Formula; Case; Theory; Remark; ¹⁷O quadrupole coupling constant (C_Q) [MHz]; Quadrupolar asymmetry parameter η_Q
a-InGaZnO4 cooled at a rate of 3 × 10¹² K/s; "O atom (neighbours Ga at 1.87 Å (which has 4 O), Zn at 2.12 Å (5 O), In at 2.19 Å (5 O), In at 2.33 Å (5 O); 2.49 Å from the defect) at interstitial H (charge -1; as H on metal; nearest metals In at 1.9 Å, In at 2.0 Å, Ga at 2.7 Å, Ga at 2.8 Å and Zn at 3.0 Å)"; HSE06 on r2SCAN geometries; "such values missed their lab check; a learned potential made the glass; usually not the lowest form at this charge; the sign means little, as η is near 1"; 3.34; 0.91